compound & system & theory & remark & quadrupole coupling C_Q of ¹⁷O [MHz] \\
\hline
amorphous InGaZnO4 & O atom (bonded to 1 In, 1 Ga and 2 Zn; to 1 Ga and 2 Zn without the defect; 3.61 Å from the defect) at interstitial H (charge -1; as a hydroxyl; nearest metals Ga at 2.3 Å, Ga at 2.5 Å, Zn at 2.8 Å, In at 2.9 Å and In at 3.0 Å) & HSE06 on r2SCAN geometries & such values missed their lab check; a learned potential made the glass; it may ionize in a larger cell; metals trap two of the electrons, and in HSE06 such forms are almost never as stable as charge +1; includes a lasting rearrangement of the glass; the sign means little, as η is near 1 & 2.06 \\